orthorhombic TiIr<sub>2</sub>Al<sub>8</sub> in Immm by r²SCAN => DOS(E<sub>F</sub>) 0.26 per eV per atom
orthorhombic La<sub>2</sub>GaGe in Amm2 by r²SCAN => DOS(E<sub>F</sub>) 0.46 per eV per atom
La2Ni3RuAs4 in P-4m2 by r²SCAN => DOS(E<sub>F</sub>) 0.31 per eV per atom
hexagonal Zr<sub>4</sub>Ti<sub>3</sub> in P6<sub>3</sub>/m by r²SCAN => DOS(E<sub>F</sub>) 0.97 per eV per atom
tetragonal MgHfPt in P4/nmm by r²SCAN => DOS(E<sub>F</sub>) 0.57 per eV per atom
triclinic Ag<sub>3</sub>CrBr<sub>2</sub>F<sub>6</sub> in P-1 by r2SCAN+U => DOS(E<sub>F</sub>) 0.28 per eV per atom
tetragonal MnFe<sub>3</sub>Al<sub>4</sub> in P4/mmm by r²SCAN => DOS(E<sub>F</sub>) 0.40 per eV per atom
Sc4AlSnN in Cmcm by r²SCAN => DOS(E<sub>F</sub>) 0.083 per eV per atom